Calculated properties

With r2SCAN meta-GGA, we obtain for HP-bismuth(III) oxide ((0001) plane strained biaxially by +0.8%) an energy relative to the unstrained cell of 0.719 meV/atom and a mean in-plane stress, positive in tension of 0.866 GPa.

With r2SCAN meta-GGA, we obtain for InGa$_{5}$B$_{2}$Sb$_{8}$ (R3m) ([11$\bar{2}$0] axis strained uniaxially by -1%) an energy relative to the unstrained cell of 0.779 meV/atom and a uniaxial stress, positive in tension of -0.935 GPa.

Calculations on wurtzite gallium(III) phosphide (+1.5% (11$\bar{2}$0) biaxial strain, out-of-plane dimension fixed) with GFN1-xTB (tight binding) yield an energy relative to the unstrained cell of 5.128 meV/atom and a mean in-plane stress, positive in tension of 2.342 GPa.

With r2SCAN+SOC, we obtain for In$_{2}$Al$_{2}$NP$_{3}$ (Pmm2) (uniaxial strain ∥ [010]: +3%, transverse dimensions constant) an energy relative to the unstrained cell of 9.423 meV/atom and a uniaxial stress, positive in tension of 4.891 GPa.

Calculations on potassium calcium bromide (Cmcm) ((001) plane strained biaxially by -1.5%) with r2SCAN meta-GGA yield an energy relative to the unstrained cell of 1.834 meV/atom and a mean in-plane stress, positive in tension of -0.622 GPa.

With PET-OMAD-S+D3(BJ) (machine-learned potential), we obtain for GaAl$_{4}$P$_{5}$ (I$\bar{4}$) ((001) plane strained biaxially by +1.6%) an energy relative to the unstrained cell of 3.636 meV/atom and a mean in-plane stress, positive in tension of 1.829 GPa.

With PET-MAD-S 1.6 (machine-learned potential), we obtain for Y$_{2}$In$_{2}$AlN$_{5}$ (R$\bar{3}$m) (+4.5% [0001]/[11$\bar{2}$0] shear strain) an energy relative to the unstrained cell of 7.256 meV/atom and a shear stress of 4.149 GPa.

With GFN1-xTB (tight binding), we obtain for InB3N4 (P-43m) (+2% biaxial strain in the (111) plane, other dimensions held) an energy relative to the unstrained cell of 11.50 meV/atom and a mean in-plane stress, positive in tension of 10.76 GPa.

Calculations on Cd$_{3}$HgS$_{2}$Te$_{2}$ (P3m1) ([0001] axis strained uniaxially by +2%) with AM05 yield an energy relative to the unstrained cell of 2.169 meV/atom and a uniaxial stress, positive in tension of 1.203 GPa.

With r2SCAN meta-GGA, we obtain for Cu$_{2}$Al$_{2}$S$_{3}$Te (C2) (+2.25% (100) biaxial strain, out-of-plane dimension fixed) an energy relative to the unstrained cell of 9.973 meV/atom and a mean in-plane stress, positive in tension of 3.291 GPa.

Calculations on tetragonal zircon BVO (I4$_{1}$/amd) (uniaxial strain ∥ [001]: +4.5%, transverse dimensions constant) with revTPSS yield an energy relative to the unstrained cell of 21.74 meV/atom and a uniaxial stress, positive in tension of 10.37 GPa.

With SevenNet-l3i5 (machine-learned potential), we obtain for AgAuBaF6 (C2, No. 5) (+2.25% shear strain between [001] and [010]) an energy relative to the unstrained cell of 0.058 meV/atom and a shear stress of 0.043 GPa.

With SCAN, we obtain for Mg$_{5}$SeTe$_{4}$ (I$\bar{4}$m2) (-3% (001) biaxial strain, out-of-plane dimension fixed) an energy relative to the unstrained cell of 16.73 meV/atom and a mean in-plane stress, positive in tension of -2.951 GPa.

With GGA-PBEsol, we obtain for cubic BAs (F-43m) (+0.8% uniaxial strain along [110]) an energy relative to the unstrained cell of 0.801 meV/atom and a uniaxial stress, positive in tension of 2.394 GPa.

Calculations on SrH$_{2}$PbO$_{2}$BrCl (Cm) (uniaxial strain ∥ [100]: +3%, transverse dimensions constant) with MS0 yield an energy relative to the unstrained cell of 1.676 meV/atom and a uniaxial stress, positive in tension of 1.193 GPa.

Calculations on CoPt$_{8}$ (I4/mmm) (+1.5% (001) biaxial strain, out-of-plane dimension fixed) with MEAM (force field) yield an energy relative to the unstrained cell of 11.35 meV/atom and a mean in-plane stress, positive in tension of 7.880 GPa.